Computed values

At the DFT (r2SCAN) level, Y3Pt (space group Pnma, no. 62) shows a ρ_calc of 6.83 g/cm^3, an E_coh per atom of 5.27 eV/atom and a DOS at the Fermi level of 0.981 per eV per atom.
According to r²SCAN+rVV10, Hg30Be8SnTcSe40 (space group P1, no. 1) has a ρ_calc of 7.56 g/cm^3, an energy relative to competing phases of 75 meV atom⁻¹ and an E_coh per atom of 2.48 eV/atom.
According to DFT (r2SCAN), Zn2Ti3O8 (space group Pmn21, no. 31) has a ρ_calc of 4.80 g/cm^3 and an E_coh per atom of 5.83 eV/atom. When ZnTi1.5O4 (alloy, spinel, Fd-3m) is measured, the density is 4.52 g/cm³ (X-ray density).
According to DFT (PBEsol), Nb5Tl2Te2 (space group P4/nmm, no. 129) has a ρ_calc of 9.42 g/cm^3 and a DOS at the Fermi level of 0.80 per eV per atom.
According to r²SCAN+rVV10, Mg2HgTe3 (space group Cmc21, no. 36) has a ρ_calc of 5.17 g/cm^3, an energy relative to competing phases of 14 meV atom⁻¹ and an E_coh per atom of 2.71 eV/atom.
At the DFT (r2SCAN) level, Sc3Mo8N16 (space group P2/m) shows a ρ_calc of 6.59 g/cm^3, an energy relative to competing phases of 93 meV atom⁻¹, an E_coh per atom of 5.83 eV/atom and a DOS at the Fermi level of 0.17 per eV per atom.
According to DFT (PBEsol), PrIr3B (space group Cm, no. 8) has a ρ_calc of 15.68 g/cm^3, an energy relative to competing phases of 20 meV atom⁻¹ and a DOS at the Fermi level of 0.55 per eV per atom.
According to DFT (r2SCAN), Sc7HfAg4Ga4 (space group P-43m, no. 215) has a ρ_calc of 6.47 g/cm^3, an energy relative to competing phases of 47 meV atom⁻¹, an E_coh per atom of 4.04 eV/atom and a DOS at the Fermi level of 0.36 per eV per atom.
According to DFT (r2SCAN), LaLu(BO3)2 (space group P21/m, no. 11) has a ρ_calc of 6.14 g/cm^3, an energy relative to competing phases of 50 meV atom⁻¹ and an E_coh per atom of 7.06 eV/atom.
According to r²SCAN+rVV10, K8H2(OH) (space group P4/nmm, no. 129) has a ρ_calc of 1.05 g/cm^3, an energy relative to competing phases of 20 meV atom⁻¹, an E_coh per atom of 1.89 eV/atom and a DOS at the Fermi level of 0.30 per eV per atom.
According to DFT (r2SCAN), W2Mo3Si3 (space group I4/m, no. 87) has a ρ_calc of 10.80 g/cm^3, an energy relative to competing phases of 19 meV atom⁻¹, an E_coh per atom of 6.16 eV/atom and a DOS at the Fermi level of 0.46 per eV per atom.
According to r²SCAN+rVV10, CsAgZrTe2S (space group Pnma, no. 62) has a ρ_calc of 5.60 g/cm^3, an energy relative to competing phases of 5 meV atom⁻¹ and an E_coh per atom of 4.17 eV/atom.
According to r²SCAN+rVV10, Na2BiInTe4 (space group R-3m, no. 166) has a ρ_calc of 5.90 g/cm^3, an energy relative to competing phases of 20 meV atom⁻¹ and an E_coh per atom of 2.85 eV/atom.
According to DFT (r2SCAN), thorium oxytelluride (space group P4/nmm, no. 129) has a ρ_calc of 8.52 g/cm^3, an energy relative to competing phases of -92 meV atom⁻¹ and an E_coh per atom of 6.58 eV/atom. When it is measured, the density is 9.72 g/cm³ (PbFCl type, X-ray density, X-ray diffraction).
At the DFT (r2SCAN) level, Sr29Ac2O32 (space group C2/m, no. 12) shows a ρ_calc of 5.24 g/cm^3, an energy relative to competing phases of 31 meV atom⁻¹ and an E_coh per atom of 5.38 eV/atom.
At the DFT (r2SCAN) level, Ge3Ir2S3 (space group R-3, no. 148) shows a ρ_calc of 7.96 g/cm^3, an energy relative to competing phases of 96 meV atom⁻¹ and an E_coh per atom of 4.84 eV/atom. When IrGe1.5S1.5 (alloy, skutterudite-type, ordered anions, R-3) is measured, the density is 8.12 g/cm³ (298 K, X-ray density).
At the r²SCAN+rVV10 level, alumina (space group P-3m1, no. 164) (NSP calculation) shows a ρ_calc of 3.32 g/cm^3 and an E_coh per atom of 6.33 eV/atom. In experiments on Al2O3 (phase not stated), the density is 3.9 g/cm³ (fiber) and the cohesive energy is 6.39 eV per atom.
At the DFT (r2SCAN) level, La6ThZr7N14 (space group R-3) shows a ρ_calc of 7.73 g/cm^3, an E_coh per atom of 6.64 eV/atom and a DOS at the Fermi level of 0.262 per eV per atom.
According to DFT (r2SCAN), PdCu5Au6 (space group P4/mmm, no. 123) has a ρ_calc of 14.99 g/cm^3, an energy relative to competing phases of 11 meV atom⁻¹, an E_coh per atom of 3.74 eV/atom and a DOS at the Fermi level of 0.28 per eV per atom.
At the DFT (r2SCAN) level, Ta15C13 (space group C2/m, no. 12) shows a ρ_calc of 14.43 g/cm^3, an energy relative to competing phases of 3 meV atom⁻¹, an E_coh per atom of 8.51 eV/atom and a DOS at the Fermi level of 0.26 per eV per atom.
According to DFT (r2SCAN), CuCo2PdTe6 (space group P-31m, no. 162) has a ρ_calc of 7.96 g/cm^3, an energy relative to competing phases of 44 meV atom⁻¹, an E_coh per atom of 3.28 eV/atom and a DOS at the Fermi level of 0.34 per eV per atom.
According to r²SCAN+rVV10, GeMoS2Cl4 (space group P312, no. 149) has a ρ_calc of 2.89 g/cm^3, an energy relative to competing phases of 21 meV atom⁻¹ and an E_coh per atom of 3.76 eV/atom.
At the r²SCAN+rVV10 level, GeB39P40 (space group P-4, no. 81) shows a ρ_calc of 3.05 g/cm^3, an energy relative to competing phases of 28 meV atom⁻¹, an E_coh per atom of 5.35 eV/atom and a DOS at the Fermi level of 0.07 per eV per atom.
At the r²SCAN+rVV10 level, MoSiN3H (space group R3m, no. 160) shows a ρ_calc of 4.85 g/cm^3, an energy relative to competing phases of -6 meV atom⁻¹ and an E_coh per atom of 5.50 eV/atom.
At the r²SCAN+rVV10 level, BaRhIn (space group P21/c, no. 14) shows a ρ_calc of 6.88 g/cm^3, an energy relative to competing phases of 14 meV atom⁻¹, an E_coh per atom of 4.05 eV/atom and a DOS at the Fermi level of 0.50 per eV per atom.
According to DFT (r2SCAN), NiSc8In22TcS48 (space group R3, no. 146) has a ρ_calc of 4.38 g/cm^3, an energy relative to competing phases of 56 meV atom⁻¹, an E_coh per atom of 4.03 eV/atom and a DOS at the Fermi level of 0.00 per eV per atom.
At the r²SCAN+rVV10 level, ordered Ac2Te0.5Se0.5S2 (space group P21/m, no. 11) shows a ρ_calc of 6.97 g/cm^3, an energy relative to competing phases of 36 meV atom⁻¹ and an E_coh per atom of 5.69 eV/atom.
At the DFT (r2SCAN) level, Ta4BTe8 (space group Pbam, no. 55) shows a ρ_calc of 8.10 g/cm^3, an energy relative to competing phases of -31 meV atom⁻¹, an E_coh per atom of 4.77 eV/atom and a DOS at the Fermi level of 0.23 per eV per atom.
At the r²SCAN+rVV10 level, Ge2SiO6 (space group C2/m, no. 12) shows a ρ_calc of 5.45 g/cm^3, an energy relative to competing phases of 103 meV atom⁻¹ and an E_coh per atom of 5.49 eV/atom.
According to DFT (r2SCAN), KHfNbN3 (space group P4/nmm, no. 129) has a ρ_calc of 6.63 g/cm^3, an energy relative to competing phases of 122 meV atom⁻¹, an E_coh per atom of 5.91 eV/atom and a DOS at the Fermi level of 0.45 per eV per atom.
According to DFT (r2SCAN), Ta2SiC3 (space group R3m, no. 160) has a ρ_calc of 10.60 g/cm^3, an energy relative to competing phases of 326 meV atom⁻¹, an E_coh per atom of 7.47 eV/atom and a DOS at the Fermi level of 0.30 per eV per atom.
According to DFT (r2SCAN), CsGa4O(OH)3F8 (space group P1, no. 1) has a ρ_calc of 4.60 g/cm^3, an energy relative to competing phases of 20 meV atom⁻¹ and an E_coh per atom of 4.22 eV/atom.